Simulation summary

| formula | symmetry | case | method | remark | result |
|---|---|---|---|---|---|
| C4H5N3Se | P-1 | under an applied pressure of 1.5 GPa | HSE06+D3 | doubtful: the cell isn't fully relaxed | atomic volume 10.2 Å³ per atom |
| Sc2SnO | P63/mmc | - | DFT-HSE06 | - | mean density of states in a window of roughly ±0.2 eV centred on EF 0.374 states/eV per atom |
| Ru7Al | Fm-3m | in the Co7Al lattice | DFT-r2SCAN | - | calculated band gap Eg 0.00 eV |
| Ba2Ag2Pd2Sb3 | I-4m2 | - | DFT-r2SCAN | - | atomic volume 27.4 Å³ per atom |
| NiP | Cmcm | - | DFT-r2SCAN | - | mean density of states in a window of roughly ±0.4 eV centred on EF 0.407 states/eV per atom |
| MnCoZn4 | Immm | - | DFT-r2SCAN | - | magnetization M 0.84 Bohr magnetons per atom |
| Zr3Sb4 | I4/mmm | - | DFT-PBEsol | - | ΔEf -0.64 eV/atom |
| Cs2PtF6 | Fm-3m | - | DFT (LDA) | doubtful | hole effective mass mh* harmonically averaged over directions 6.615 m₀ |